Simulation summary

When substitutional Sb at a Si dangling-bond site back-bonded to three N atoms near the SiO$_2$/Si$_3$N$_4$ interface (6.8 Å into the a-Si$_3$N$_4$ from interface 1) is calculated with TASK (remark: one site in one model; shallow levels aren't counted; the defect moves or rebonds away from this site), the thermodynamically stable charge state with E$_F$ at the valence band maximum of amorphous Si$_3$N$_4$ is 0.00 e and the charge state of lowest formation energy at the conduction band minimum of amorphous Si$_3$N$_4$ is -2 e.